Simulation summary

Task: estimate the r2SCAN result for orthorhombic ordered Ba₀.₅Ca₀.₅ZnSn [#44] (4 GPa).
Answer: density of states within about 0.4 eV of the Fermi level 0.237 states/eV per atom

Q: What does r2SCAN+D3(BJ) give for Sn6P3Se4S2 [C2/m]?
A: The density of states within about 0.4 eV of the Fermi level is 0.210 states/eV per atom.

Q: What does PBEsol give for triclinic CoIrSb₂O₈ [#2] (+1.5% biaxial strain parallel to (010), zero out-of-plane strain)?
A: The density of states within about 0.4 eV of the Fermi level is 0.523 states/eV per atom, the energy relative to the unstrained cell is 3.437 meV/atom and the mean in-plane stress, positive in tension is 3.557 GPa.

Task: estimate the LDA result for V3MoC4 [Imma].
Answer: density of states within about 0.4 eV of the Fermi level 0.583 states/eV per atom

Q: What does r2SCAN-L give for tetragonal Fe₅B₂Si [#140]?
A: The density of states within about 0.4 eV of the Fermi level is 0.717 states/eV per atom, the spin polarisation near the Fermi level is -39.57 % and the largest spin moment on one atom is 2.333 μB.

Task: estimate the LDA result for L12 lanthanum tristannide.
Answer: density of states within about 0.4 eV of the Fermi level 0.586 states/eV per atom

Task: estimate the r2SCAN result for orthorhombic TaVAl₆ [#65].
Answer: density of states within about 0.4 eV of the Fermi level 0.198 states/eV per atom and energy relative to the P4/mmm order 1.195 meV/atom

Task: estimate the vdW-DF2 result for orthorhombic IrIn₂BiO₈ [#65] (-1.6% biaxial strain parallel to (001)).
Answer: density of states within about 0.4 eV of the Fermi level 0.260 states/eV per atom, spin polarisation near the Fermi level 17.63 % and largest spin moment on one atom 0.804 μB

Q: What does r2SCAN give for orthorhombic HfScRu [#47] (uniaxial [010] strain of +0.75%)?
A: The density of states within about 0.4 eV of the Fermi level is 0.757 states/eV per atom, the energy relative to the unstrained cell is 0.423 meV/atom and the uniaxial stress, positive in tension is 1.061 GPa.

Q: What does PBEsol+D3(BJ) give for triclinic ordered HgSnAs₀.₅Sb₁.₅ [#1]?
A: The density of states within about 0.4 eV of the Fermi level is 0.121 states/eV per atom.

Q: What does AM05 give for Ta2MnPt9 [P4/mmm] (on the lattice of Zr2MnPt9)?
A: The density of states within about 0.4 eV of the Fermi level is 0.417 states/eV per atom, the spin polarisation near the Fermi level is -2.04 % and the largest spin moment on one atom is 4.084 μB.

Task: estimate the PBEsol result for monoclinic Sr₄Hf₃TiO₁₁ [#6].
Answer: density of states within about 0.4 eV of the Fermi level 0.237 states/eV per atom

Q: What does SOGGA11 give for orthorhombic Hf₂WNi₄Ge₄ [#71]?
A: The density of states within about 0.4 eV of the Fermi level is 0.597 states/eV per atom.

Task: estimate the r2SCAN result for orthorhombic Ti₇CoCu₈ [#25] (uniaxial [001] strain of +1.5%).
Answer: density of states within about 0.4 eV of the Fermi level 0.616 states/eV per atom, energy relative to the unstrained cell 0.825 meV/atom and uniaxial stress, positive in tension 1.414 GPa

Task: estimate the AM05 result for tetragonal AuZnAs [#111] (remark: doubtful).
Answer: density of states within about 0.4 eV of the Fermi level 0.320 states/eV per atom

Task: estimate the optB88-vdW result for orthorhombic V₁₁Fe [#71].
Answer: density of states within about 0.4 eV of the Fermi level 1.369 states/eV per atom